rev-vdW-DF2 run on the reaction CH3CH(CH3)OH* → CH3C(CH3)OH* + H* on Ru(0001) precovered with 1.3 dmbd per nm², 1.59 nm² cell, dmbd: 2,3-dimethylbutadiene (remark: this method missed its lab check on clean surfaces' barriers; any barrier to entering the layer is left out) finished: energy of the transition state relative to the gas-phase reactant = 0.02 eV
DFT-r2SCAN run on RuSi (ruthenium monosilicide) (Pm-3m, #221), calcium atom occupying a ruthenium lattice site finished: Bader charge of Ca = 1.09 e, magnetic moment of Ca = 0 μB, relaxation volume = 12.6 Å³, shortest Ca-Si distance = 2.67 Å, shortest Ca-Ru distance = 2.94 Å
RPBE run on N diffusion along the coherent interface of Ir(111) with Ru(0001), 1:1 interface supercell, azimuthal rotation 0°, misfit strain of 0.5% and 0.5% taken up by Ru (remark: the same calculation in r2SCAN missed its lab check; an idealized interface) finished: segregation energy from its most stable site in bulk Ir (negative if bound) = -0.71 eV
r2SCAN on HSE06 geometries run on α-quartz silica, complex of a boron atom occupying a silicon lattice site and an interstitial potassium atom, charge +1, spin 1/2, about C1 symmetry, nucleus: Si with 4 O at 1.60 to 1.62 Å, 3.78 Å from the atom with the most spin (remark: the isotropic part lacks core polarization) finished: isotropic ²⁹Si hyperfine coupling a = 3.92 MHz, axial ²⁹Si hyperfine coupling b (A∥ = a + 2b) = -0.36 MHz
PW6B95-D3(BJ)//ωB97X-D3(BJ) run on gas-phase Sn(C₂H₅)Cl₃ + Zn(C₂H₅)₂ ligand-exchange product complex before dissociation into Sn(C₂H₅)₂Cl₂ and Zn(C₂H₅)Cl, in the singlet electronic state (remark: not checked against measurements) finished: enthalpy at 298 K relative to the separated reactants = -133.3 kJ/mol
HSE06-D3(BJ)//r2SCAN+rVV10 run on hydrogen-terminated silicon (111) with one Si-H bond per top-layer atom, etch step (*Si)SiBr3 + H(g) → *Si• + SiHBr3(g) (H• breaking the last Si-Si back bond), cell area 1.15 nm² (remark: its k-points omit Γ, so the gap may be too wide) finished: calculated gap of the thin slab with its surface states (before the step) = 1.85 eV, highest occupied level of the slab (before the step, relative to vacuum) = -5.59 eV, lowest unoccupied level of the slab (before the step, relative to vacuum) = -3.74 eV, calculated gap of the thin slab with its surface states (after the step, with any gaseous product gone) = 1.50 eV, highest occupied level of the slab (after the step, with any gaseous product gone, relative to vacuum) = -5.30 eV, lowest unoccupied level of the slab (after the step, with any gaseous product gone, relative to vacuum) = -3.80 eV
LDA on PBEsol geometries run on NiSi (nickel monosilicide) (Pnma, #62), tungsten atoms randomly occupying nickel lattice sites, Ni-site fraction 12%, overall site fraction 6.2/100 (remark: a cell changed shape, which a film might not allow) finished: density of states at the Fermi level = 0.34 states/(eV atom)
r2SCAN+rVV10 run on Ca-doped rocksalt ZnO with 41.7% of the cation sites substituted, σ = 0, single SQS configuration, Zn₂₈Ca₂₀O₄₈ (remark: not checked against measurements) finished: lattice constant a = 4.499 Å